{"formula": "Sc6SnPbS", "sg": "P3m1", "xc": "DFT-LDA", "remark": "doubtful: it includes the strain energy of another functional's geometry", "mixing enthalpy with respect to P-3m1 Sc6Sn2S and P-3m1 Sc6Pb2S [meV/atom]": 0.408}